When a PtRu(110) slab [P4/mmm] (9.5 Å thick film) is calculated with vdW-DF3-opt1, the surface energy is 2.81 J/m2.
We ran HSEsol on AlGa2HfZn3 [C2/m] and found that its transverse speed of sound in a polycrystal is 2.794 km/s and its elastic Debye temperature is 354.4 K.
We ran HSE12 on a GaMg2(10-10) slab [R32] (9.2 Å thick film) (remark: doubtful: it includes the strain energy of another functional's geometry) and found that its surface energy is 0.70 J/m2.
When Cu7Pt5 [C2/m] is calculated with HSE06 (remark: doubtful: it includes the strain energy of another functional's geometry), the formation energy is -0.17 eV/atom.
When a neutral La interstitial in La3SeO3 [R-3] (28-atom cell, from the pure elements) is calculated with HSE06 (remark: doubtful: it includes the strain energy of another functional's geometry), the formation energy is 4.47 eV.
We ran r2SCAN+rVV10 on AsCsO8PTa [Cm] (remark: doubtful) and found that its electron effective mass is 1.64 m_e.
When Sc substituting for Ca in Ca2YPt9 [C2/m] (1 in 6) is calculated with r²SCAN, the lattice constant a is 9.246 Å, the lattice constant b is 5.338 Å, the lattice constant c is 9.370 Å, the mean distance from the doped site to its 16 nearest neighbours is 3.186 Å and the change in volume per atom is -0.541 %.
When HfW3Pd4Si4 [Pm] is calculated with HSE12, the volume is 14.6 Å³/atom.
When a BiCsLiTl(11-20) slab [R3m] (9.8 Å thick film) is calculated with BEEF-vdW, the theoretical smallest direct gap is 0.522 eV.
When HfZnZr4 [P4/mmm] is calculated with BEEF-vdW, the theoretical band gap is 0.00 eV.
We ran HSE06 on Pt substituting for Ag (5-fold site) in Ag2HPO4 [P3112] (1 in 6) and found that its substitution energy is 1.62 eV.
When Al2HfPd8 [Immm] is calculated with TM, the density of states within about 0.4 eV of the Fermi level is 0.342 states/eV per atom.
We ran r2SCAN+D3(BJ) on ordered BiOCl0.5Br0.5 [P4mm] and found that its lattice constant a is 3.906 Å, its lattice constant c is 7.763 Å, its density is 7.925 g/cm³, its mean distance to the nearest neighbour is 2.585 Å and its mean spacing of the layers is 7.763 Å.
When an AsAuTe(100) slab [P-1] (11.8 Å thick film) is calculated with PBEsol, the mean distance to the nearest neighbour is 2.523 Å, the distance between the film's outermost nuclei is 10.42 Å and the shortest distance between two atoms is 2.438 Å.
We ran r2SCAN+SOC on a Hg(Zn) center (6-fold site) in TaZn2 [P63/mmc] (1-in-24 replacement) and found that its density of states within about 0.4 eV of the Fermi level is 0.543 states/eV per atom.
We ran OFR2 on an As(Al)^{0} center in AlAs3B2 [P3m1] (54-atom simulation cell, with respect to the elemental phases) (remark: doubtful: it includes the strain energy of another functional's geometry) and found that its formation energy is 2.04 eV.
When the (110) surface of TiTaWRu [P4mm] (8.9 Å film) is calculated with PBEsol, the work function is 4.67 eV.
We ran LDA on a V(Cu)^{0} center in CuNiZr4 [P4/mcc] (24-atom supercell) and found that its density of states within about 0.4 eV of the Fermi level is 1.221 states/eV per atom.
We ran r2SCAN0 on a V(Li)^{0} center (next to 4 Li and 4 Mg) in Li2MgSi [F-43m] (64-atom supercell) (remark: doubtful) and found that its net spin moment of the cell is 3 μB.
When CdPbRb4SnZn [Cm] is calculated with PBEsol, the shear modulus (Hill average) is 6.51 GPa, the Young's modulus (Hill average) is 16.79 GPa, the highest zone-centre vibration of the computed cell is 206.3 cm⁻¹, the energy of mixing from Rb4Zn2PbSn and Rb4Cd2PbSn in the Amm2 structure is 1.869 meV/atom, the Poisson's ratio (Hill average) is 0.290 and the longitudinal speed of sound in a polycrystal is 2.226 km/s.
We ran r2SCANh on ordered CdS0.75Se0.25 [Cm] and found that its theoretical band gap is 1.94 eV.
When AgCrTiS4 [P2/m] is calculated with WC, the largest spin moment on one atom is 2.890 μB.
When B4BaPt4 [I4/m] is calculated with r²SCAN, the formation energy is -0.46 eV/atom.
When a Cs(K) center (site 2 of 2) in Cl6K2NaSb [R3] (1-in-8 replacement) is calculated with r²SCAN, the lattice constant a is 7.507 Å, the lattice constant c is 18.26 Å, the mean distance from the doped site to its 6 nearest neighbours is 3.556 Å and the change in volume per atom is 0.762 %.